Compound	Symmetry	Functional	Computed band-gap energy [eV]
Cs2AcLaSe4	P2/m, No. 10	HSE	3.1